Simulation summary

clean (111) surface of copper, reaction MoCl5 → MoCl4* + Cl* at a full inhibitor layer of butylphosphonic acid (bound by BuPO3H2 → PC4H10O3* + ½ H2; 5.4 per nm²), 1.48 nm² cell, gas at 10 Pa
functional: transition-state theory on optB88-vdW//r²SCAN+rVV10
remark: not checked against measurements; a higher saddle may lie on the way; a lower path may exist; from a constrained structure, not a true saddle; the adsorbed precursor is ionized, so this holds only at about one per cell; the inhibitors move aside, over an unknown barrier; the top may be a constrained point on the way into the layer; with estimated vibrations
Arrhenius activation energy of the reaction from the adsorbed state (400 °C): 3.47 eV
log10 of the rate constant of the reaction from the adsorbed state in s⁻¹ (400 °C): -13.2
log10 of the forward rate per site in s⁻¹, ignoring the reverse reaction (400 °C): -19.8

clean (0001) surface of ruthenium, reaction [C2H3O2]* + TiCl4 → Cl* + [C2H3O2]TiCl3* at a full inhibitor layer of acetic acid (bound by AcOH → C2H3O2* + ½ H2; 7.6 per nm²), 1.57 nm² cell, gas at 10 Pa
functional: transition-state theory on optB88-vdW//r²SCAN+rVV10
remark: not checked against measurements; the adsorbed precursor is ionized, so this holds only at about one per cell; with estimated vibrations
Arrhenius activation energy of the reaction from the adsorbed state (250 °C): 1.99 eV
log10 of the rate constant of the reaction from the adsorbed state in s⁻¹ (250 °C): -7.5